Calculated properties

MgTi3O6 (R-3), (11-20) surface, 5.2 Å slab
functional: r²SCAN
calculated lowest direct band-gap energy E_dir: 0.397 eV